First-principles data

zirconium ditelluride (P63mc, No. 186), antimony-on-tellurium substitution (site 2 of 2), 1 of 16 replaced by r2SCAN meta-GGA (remark: doubtful: it includes the strain energy of another functional's geometry) → energy of substitution 1.53 eV
VSe2 (R3m) by DFT-LDA → theoretical band gap 0.00 eV
InLaOSe2 (P4/nmm, No. 129), (101)-oriented surface, 7.8 Å thin film by r2SCAN meta-GGA → conduction band minimum below the vacuum level 2.60 eV
Ge2Hf3Ni (Pnma, No. 62) by DFT (PBEsol) → atomic volume 17.3 Å³ per atom
Ba2S6SnSr3 (C2, No. 5) by r2SCAN meta-GGA → alloy formation enthalpy from the C2/m parent compounds Ba5SnS6 and Sr5SnS6 9.194 meV atom⁻¹
HfN5VZr3 (I4mm, No. 107), neutral zirconium vacancy (site 2 of 3), 50-atom supercell by HSE06 hybrid DFT (remark: not the ground state) → total spin moment ms of the cell 12.88 Bohr magnetons, largest on-site spin moment 2.136 Bohr magnetons
Cu2MgRh (P4/mmm, No. 123), neutral interstitial hydrogen atom, 32-atom supercell by r2SCAN meta-GGA → displacement d_max of the most displaced host atom 0.078 angstrom
BiPt4Sb3Se4 (Cm, No. 8) by DFT (PBEsol) → enthalpy of formation -0.41 eV/atom
Cr3IrV4 (P4/mmm, No. 123), zirconium-on-vanadium substitution, 1 of 16 replaced by r2SCAN meta-GGA → energy of substitution 1.33 eV
GaNbZn (P4/nmm, No. 129) by PET-OMat-S (machine-learned potential) → atomic volume 16.0 Å³ per atom
tin diselenide (R-3m, No. 166), 2D sheet, 5 monolayers by HSE06+D3 → mean nearest-neighbour distance 2.699 angstrom, thickness t measured between outermost atomic centres 29.15 angstrom, average spacing between neighboring layers 6.506 angstrom
Mo2S6Ti (Cm, No. 8), antimony-on-molybdenum substitution (site 2 of 2), 1 of 6 replaced by DFT-LDA → electronic DOS in a window of about ±0.4 eV centered on the Fermi energy 0.379 states/eV per atom